Calculations on Sr$_{2}$ZrTiO$_{6}$ in I4/m, No. 87 (-0.75% biaxial strain in the (100) plane) with PBEsol yield a calculated E$_{g}$ (direct) of 2.712 eV. With B3LYP, we obtain for rock-salt magnesium sulfide in Fm$\bar{3}$m, No. 225 (+3.6% shear strain between [001] and [110]) a calculated E$_{g}$ (direct) of 5.014 eV. Experiment gives Al0.5In0.5N (alloy, wurtzite, P63mc) an optical gap of 2.56 eV (film, sputtered on sapphire, degenerate n-type 10^20-10^21 cm-3, Burstein-Moss shifted). Calculations on InAlN$_{2}$ in Pmn2$_{1}$, No. 31 (at 6 GPa) with LAK yield a calculated E$_{g}$ (direct) of 1.835 eV. With LDA, we obtain for In3GaAl2N6 in P3m1 (+0.5% biaxial strain in the (10-10) plane) a calculated E$_{g}$ (direct) of 0.229 eV.